First-principles data

crystal, space group, functional, superconducting T_c within the isotropic approximation to Eliashberg theory [K]
ScRhH, No. 123, isotropic Eliashberg theory in PBEsol, 0.0